1. In8AlAs9 in I-4m2: HSE06 hybrid DFT computed Eg (with SOC) 0.56 eV
2. Dy10TiSi9O34 in Cm: HSE06 hybrid DFT (remark: 4f levels left out) computed Eg (with SOC) 4.90 eV
3. NiGa32As32 in R3m: HSE06 hybrid DFT computed Eg (with SOC) 0.93 eV
4. Ag5Hg2In5(SO4)12 in P2/m: HSE06 hybrid DFT computed Eg (with SOC) 3.15 eV, volumetric mass density 4.34 g/cc, energy relative to competing phases 7 meV atom⁻¹
5. Ag8Mg16Ga7SnPS31 in Cm: r2SCANh computed Eg (with SOC) 1.80 eV, volumetric mass density 3.35 g/cc, energy relative to competing phases 44 meV atom⁻¹
6. BaSr₃Ti₂Ge₂O₁₂ in Pn3̄m: HSE06 hybrid DFT computed Eg (with SOC) 4.39 eV, volumetric mass density 5.98 g/cc, energy relative to competing phases 60 meV atom⁻¹
7. Mg₃Ru(SO₄)₄ in C2/m: HSE06 hybrid DFT computed Eg (with SOC) 3.51 eV, volumetric mass density 3.44 g/cc, energy relative to competing phases 26 meV atom⁻¹
8. Li₁₈Hf₈TiN₁₈ in P3̄m1: r2SCANh computed Eg (with SOC) 2.57 eV, volumetric mass density 7.03 g/cc, energy relative to competing phases 7 meV atom⁻¹
9. Ba₇Bi₈GeCl₄₀ in P2: HSEsol computed Eg (with SOC) 2.38 eV, volumetric mass density 3.53 g/cc, energy relative to competing phases 85 meV atom⁻¹
10. Ga₈Ti₇OsO₂₈ in P1: HSE06 hybrid DFT computed Eg (with SOC) 2.62 eV, volumetric mass density 4.58 g/cc
11. PbIn₁₆Se₇S₁₆ in Cm: HSEsol computed Eg (with SOC) 1.68 eV, volumetric mass density 4.25 g/cc, energy relative to competing phases 87 meV atom⁻¹
12. Cu7InAl6O14 in P63/m: HSE06 hybrid DFT computed Eg (with SOC) 3.16 eV
13. Na₄Bi₃TaO₁₂ in R3̄: HSE06 hybrid DFT computed Eg (with SOC) 2.84 eV
14. Sr16Sn7PoO32 in P2/m: r2SCAN meta-GGA computed Eg (with SOC) 2.49 eV
15. K40BiCu7O16Se8 in Fmm2: HSEsol computed Eg (with SOC) 1.78 eV, volumetric mass density 2.69 g/cc, energy relative to competing phases 18 meV atom⁻¹
16. Pb₁₂HgZr₁₁O₃₆ in P1: HSE06 hybrid DFT computed Eg (with SOC) 1.50 eV, volumetric mass density 8.10 g/cc, energy relative to competing phases 101 meV atom⁻¹